Calculated properties

| Formula | Symmetry | Method | Result |
|---|---|---|---|
| Cu₂CdSiTe₂S₂ | No. 5 | DFT (r2SCAN) | root-mean-square displacement of Cu along one axis at 0 K 0.054 angstrom; root-mean-square displacement of Cd along one axis at 0 K 0.046 angstrom; root-mean-square displacement of Si along one axis at 0 K 0.049 angstrom; root-mean-square displacement of Te along one axis at 0 K 0.039 angstrom; root-mean-square displacement of S along one axis at 0 K 0.051 angstrom |
| SrAs₂O₆ | No. 162 | DFT (r2SCAN) | root-mean-square displacement of Sr along one axis at 0 K 0.040 angstrom; root-mean-square displacement of As along one axis at 0 K 0.033 angstrom; root-mean-square displacement of O along one axis at 0 K 0.052 angstrom |